First-principles data

* CH3CH(CH3)CH3* → CH3C(CH3)CH3* + H* on Hf/N-terminated HfN(100): r²SCAN+rVV10//rev-vdW-DF2 (remark: not checked against measurements; the program warned about an electronic state) reaction energy (each species adsorbed separately) -0.42 eV
* SiI2CH2CHCH2* → CH2CHCH2* + SiI2* step on the Si-terminated IrSi(011) surface, indexed with b < a < c: optB88-vdW//rev-vdW-DF2 (remark: not checked against measurements) reaction energy (each species adsorbed separately) -0.28 eV
* pristine Mo(110), reaction nPrCOOH → C4H7O2* + H* (by C-H scission; nPrCOOH = butanoic acid), supercell area of 1.12 nm²: r²SCAN+rVV10 (remark: not checked against measurements) reaction energy (from the separated reactants to the adsorbed products, with the surface annealed) -2.21 eV
* surface reaction between RuCl4* and Si(CH3)3* giving RuCl3* and SiCl(CH3)3* on ruthenium (0001): r²SCAN+rVV10//rev-vdW-DF2 (remark: this method puts whole depositions too far uphill) reaction energy (each species adsorbed separately) 1.50 eV
* reaction RhCp(CO)2* → Rh(cyclo[CCHCHCHCH])(CO)2* + H* on Si-terminated MnP-type RhSi(011) (axes b < a < c): rev-vdW-DF2 (remark: this method puts whole depositions too far uphill) reaction energy (each species adsorbed separately) -0.40 eV
* dimerized Si0.5Ge0.5(100)-(2×1) with all dimer atoms singly capped by hydrogen, etch step (*Ge)2(*SiH)GeH + Br(g) → (*Ge)2(*SiH)Ge• + HBr(g) (Br• taking H), in-plane cell area of 1.22 nm²: RPBE//r²SCAN+rVV10 (remark: not checked against measurements; one random arrangement of the alloy; without the halogen atom's spin-orbit coupling) reaction energy (from the separated reactants to the separated products) -0.89 eV, reaction energy (from the separated reactants to the adsorbed products, before desorption) -0.87 eV
* the reaction Ta(CH3O)* → Ta* + CH3O* on Al-terminated Al3Ta(110): RPBE//rev-vdW-DF2 (remark: this method puts whole depositions too far uphill) reaction energy (each species adsorbed separately) 0.89 eV
* bond scission in SiHCl3* yielding SiHCl2* + Cl* on Si-terminated HfSi(210) (axes chosen so that b < c < a): optB88-vdW//rev-vdW-DF2 (remark: not checked against measurements) reaction energy (each species adsorbed separately) -1.02 eV
* Ir(CH2CHCCH2)* → Ir* + CH2CHCCH2* on the Ir(111) surface: r²SCAN+rVV10//rev-vdW-DF2 (remark: this method puts whole depositions too far uphill) reaction energy (each species adsorbed separately) -0.09 eV
* pristine Cu(111), reaction Hf(NMe2)4 → Hf(NMe2)3* + NMe2* (Hf(NMe2)4 = tetrakis(dimethylamido)hafnium) at a full inhibitor layer of hexafluoroacetylacetone (enol) (bound by Hhfac → C5HO2F6* + ½ H2; 2.7 per nm²), supercell area of 1.48 nm²: optB88-vdW//r²SCAN+rVV10 (remark: not checked against measurements; the inhibitors move aside, over an unknown barrier) reaction energy (from the separated reactants to the adsorbed products) 0.83 eV
* the reaction CH3CH2CH2CH3* → CH3CH2CH2CH2* + H* on Al/Ir-terminated IrAl(110): rev-vdW-DF2 (remark: not checked against measurements) reaction energy (each species adsorbed separately) -0.12 eV
* bare TiN film surface, (100) orientation, reaction Hf(NEtMe)4 → Hf(NEtMe)3* + NEtMe* (dissociative adsorption), surface supercell of 1.16 nm²: rev-vdW-DF2//r²SCAN+rVV10 (remark: not checked against measurements) reaction energy (from the separated reactants to the product) -1.94 eV, reaction energy (from the separated reactants to the product, at the best site found) -2.14 eV
* adsorbate-free NiSi(010) (space group Pnma, shortest lattice parameter b), etch step XeF2(g) → 2 F (each on 1 Si) + Xe (on 1 Ni) (XeF2 breaking its Xe-F bond), cell area 1.13 nm²: r²SCAN+rVV10 (remark: not checked against measurements; the surface is metastable, as it has a lower form) reaction energy (from the separated reactants to the product) -8.26 eV
* the reaction TaI5* + Si* → TaI4* + SiI* on Si-terminated TaSi2(10-12): rev-vdW-DF2 (remark: this method puts whole depositions too far uphill) reaction energy (each species adsorbed separately) -1.01 eV
* amorphous Al2O3 surface with an OH density of 7.2 nm⁻², reaction [C2H3O2]* + MoCl5 → Cl* + [C2H3O2]MoCl4* at a full inhibitor layer of acetic acid (bound by AcOH + OH* → C2H3O2* + H2O; 5.4 per nm²), supercell area of 1.11 nm²: r²SCAN+rVV10 (remark: not checked against measurements; one patch of a glass that a learned potential made; other bonds change too; the reference layer relaxed to a lower form; the slab has a lower form) reaction energy (from the separated reactants to the adsorbed products) -0.22 eV
* H-passivated Si(100)-2×1 with each dimer atom bonded to one H, reaction HfCpCl3 → Hf(C5H5)Cl2* + Cl* (opening one of the surface's Si-Si bonds; HfCpCl3 = trichloro(cyclopentadienyl)hafnium), supercell area of 1.18 nm²: optB88-vdW//r²SCAN+rVV10 (remark: not checked against measurements) reaction energy (from the separated reactants to the adsorbed products) 0.29 eV